Calculations on the point defect Si_Ga in cubic GaP (in the q = +1 charge state) with DFT-PBEsol yield a separation between the silicon atom and each of its 4 nearest phosphorus atoms of 2.29 angstrom and a longitudinal force constant ΦL(Si–P) for the 4 P atoms nearest to Si of 7.0 eV/Å².
With hybrid DFT (HSE06), we obtain for interstitial Si in zinc-blende InP [F-43m] (charge +2) a separation between the silicon atom and each of its 4 nearest phosphorus atoms of 2.45 angstrom, a longitudinal force constant ΦL(Si–P) for the 4 P atoms nearest to Si of 1.9 eV/Å², a separation between the silicon atom and each of its 6 nearest indium atoms of 3.14 angstrom and a longitudinal force constant ΦL(Si–In) for the 6 In atoms nearest to Si of 2.4 eV/Å².